First-principles data

Sm3Au3Bi4 [I-43d] was studied in hybrid DFT (HSE06), where its ΔE<sub>f</sub> equals -0.85 eV/atom.
Within DFT (r2SCAN), tetragonal W<sub>3</sub>Ge<sub>4</sub> [I4/mmm] is found to have a ΔE<sub>f</sub> of 0.12 eV/atom.
Within DFT (r2SCAN), CaNb4O6 [P4/mmm] is found to have a ΔE<sub>f</sub> of -2.58 eV/atom.
Within r2SCAN+rVV10, tetragonal HgAg<sub>2</sub>GeSe<sub>4</sub> [I-4] is found to have a ΔE<sub>f</sub> of -0.23 eV/atom.
Within r2SCANh, tetragonal ordered AlSb<sub>0.5</sub>P<sub>0.5</sub> [I-42d] is found to have a ΔE<sub>f</sub> of -0.50 eV/atom.
rhombohedral SnIn<sub>2</sub>ZnO<sub>6</sub> [R3] was studied in r2SCANh, where its ΔE<sub>f</sub> equals -1.78 eV/atom.
orthorhombic GaPtCe<sub>2</sub> [Amm2] was studied in DFT (r2SCAN), where its ΔE<sub>f</sub> equals -0.87 eV/atom.
Within r2SCAN+D4, monoclinic GeP [C2/m] is found to have a ΔE<sub>f</sub> of -0.02 eV/atom. Experiment gives GeP (C2/m) a formation enthalpy of -21 kJ/mol, or -0.109 eV/atom (298.15 K).
rhombohedral Cu<sub>3</sub>ErS<sub>3</sub> [R-3] was studied in DFT (r2SCAN), where its ΔE<sub>f</sub> equals -1.02 eV/atom.
cubic VSrO<sub>3</sub> [Pm-3m] was studied in r2SCAN+U, where its ΔE<sub>f</sub> equals -2.94 eV/atom.
orthorhombic VTaB<sub>3</sub> [Cmcm] was studied in DFT (r2SCAN), where its ΔE<sub>f</sub> equals -0.77 eV/atom.
MgSn(BO3)2 [R-3] was studied in hybrid DFT (HSE06), where its ΔE<sub>f</sub> equals -2.38 eV/atom.